DFT results

Zr3Ta2Ga3 in P6_3/mcm / r2SCAN / density 9.35 g/cm³ / energy above competing phases 3 meV/atom / cohesive energy 5.73 eV/atom / states at Fermi level 0.37 per eV per atom
Li3Ni4CrO8 in C2/m / r2SCAN / density 5.25 g/cm³ / energy above competing phases 9 meV/atom / cohesive energy 4.78 eV/atom / states at Fermi level 0.18 per eV per atom